First-principles data

Formula; Symmetry; System; Functional; Calculated band gap [eV]
Pb3STe2 (100) surface; #139; 4.5 Å film; DFT-PBEsol; 1.10